Q: What does r2SCAN give for Li3Mn3VS8 [R-3m]?
A: The magnetisation μ0M is 0.59 T and the P(EF) is 100 %.

Q: What does r²SCAN+U give for quadruple perovskite CeCu3Mn4O12?
A: The magnetisation μ0M is 0.65 T and the P(EF) is 100 %.

Task: estimate the r²SCAN+rVV10 result for PuI2Br6 [C2/c].
Answer: magnetisation μ0M 0.14 T

Q: What does r2SCAN give for Ti5Co4Al [P4/mmm]?
A: The magnetisation μ0M is 0.39 T and the P(EF) is 57 %.

Q: What does r²SCAN+U give for Ba2ThPuO6 [C2/m]?
A: The magnetisation μ0M is 0.26 T.

Q: What does r2SCAN give for Cu3Ir4O12 [Im-3]?
A: The magnetisation μ0M is 0.30 T and the P(EF) is 10 %.

Task: estimate the r2SCAN result for CrNi12Cu3 [P4/mmm].
Answer: magnetisation μ0M 0.41 T and P(EF) -52 %

Q: What does r2SCAN give for VZn6 [Fm-3m]?
A: The magnetisation μ0M is 0.17 T and the P(EF) is -75 %.